First-principles data

| compound | space group | case | functional | remark | formation energy [eV/atom] | experimental value |
|---|---|---|---|---|---|---|
| KTiO3 | No. 99 | - | PBEsol | - | -2.30 | - |
| beta-K2CO3 | C2/c | - | rev-vdW-DF2 | doubtful: it includes the strain energy of another functional's geometry | -1.91 | K2CO3 (P21/c): formation enthalpy -1151 kJ/mol (298 K) |
| Zr2InC MAX phase | - | - | MACE-MPA-0 (machine-learned potential) | - | -0.74 | - |
| ordered Sn0.5Si0.5O2 | No. 20 | - | SevenNet-l3i5 (machine-learned potential) | - | -2.04 | - |
| ordered MgS0.5Se0.5 | No. 8 | - | PBE | doubtful: it includes the strain energy of another functional's geometry | -1.31 | - |
| ordered Zn3P0.5As1.5 | No. 166 | - | PBEsol | - | 0.06 | - |
| Sc3Al2BN6 | No. 12 | - | PBEsol | - | -1.28 | - |
| Ag3IBr2 | No. 164 | - | SevenNet-0 (machine-learned potential) | - | -0.38 | - |
| TiReS2Se2 | No. 187 | - | LDA | doubtful: it includes the strain energy of another functional's geometry | -0.77 | - |
| Sr4SiIBr3 | No. 215 | - | PBE | doubtful: it includes the strain energy of another functional's geometry | -1.29 | - |
| ordered Zr0.5Ti0.5As | No. 156 | P3m1 site ordering, fraction of unlike pairs = 23% | PET-OMat-S (machine-learned potential) | - | -1.02 | - |
| Ti3Mo5CN7 | Cm | - | revTPSS | doubtful: it includes the strain energy of another functional's geometry | -0.84 | - |
| YScAlN3 | No. 156 | - | PBEsol | - | -1.60 | - |
| Ti3Nb2Cu5 | No. 156 | - | PET-OMat-S (machine-learned potential) | - | 0.14 | - |
| ThAs2 | P4/nmm | - | r²SCAN | - | -1.22 | - |
| ordered Ge0.5Si0.5S2 | No. 82 | - | RPBE | - | -0.44 | - |
| GaBP2 | R3m | - | PW91 | - | -0.19 | - |
| ordered Mg0.125Zn0.875S | No. 156 | - | LDA | - | -0.96 | - |
| HfGeTiO6 | No. 156 | - | LDA | - | -2.81 | - |
| BaSrNb2O6 | No. 123 | - | PBE | - | -2.83 | - |
| AlTaO4 | Cmc21 | - | PBEsol | - | -2.79 | - |
| InBSCl4 | No. 216 | - | PBEsol | - | -0.29 | - |
| MgSiN2 | No. 187 | - | PBEsol | doubtful | 0.38 | - |
| ZrSiO4 | No. 51 | - | PBE | - | -2.99 | ZrSiO4 (phase not stated): formation enthalpy -484 kcal/mol (298 K) |
| PrNi2Hg | No. 62 | - | PBE | - | -0.17 | - |
| Bi4PO4I | No. 12 | - | PBE | - | -0.82 | - |
| InGa | R-3m | - | LDA | - | 0.07 | - |
| MoO2-type TcO2 | - | - | MACE-MPA-0 (machine-learned potential) | - | -1.57 | formation enthalpy -433 kJ/mol (monoclinic) |
| K5NaTe3 | No. 189 | - | PET-MAD-S 1.6+D3(BJ) (machine-learned potential) | - | -1.08 | - |
| AuGaTe2 | No. 12 | - | PET-MAD-S 1.6 (machine-learned potential) | doubtful: it relaxed to a cell whose proportions differ from the given one's by over 8% | -0.11 | - |
| low-temperature Li3AsO4 | - | - | PBE | - | -1.95 | formation enthalpy -1702.4 kJ/mol (298 K) |
| InBN2 | No. 156 | - | SCAN | - | 0.06 | - |